First-principles data

| formula | space group | case | functional | average volume per atom [Å³/atom] |
|---|---|---|---|---|
| GaAlPSb | P-4m2 | at 3 GPa | MS0 | 23.6 |
| Lu₄SnC₂Bi | P6̄m2 | - | HSE06 hybrid DFT | 21.0 |
| ordered PtS₀.₆SeTe₀.₄ | P3m1 | - | r2SCAN+D3(BJ) | 21.1 |
| NaScCu2Cl6 | R-3 | - | BEEF-vdW | 24.3 |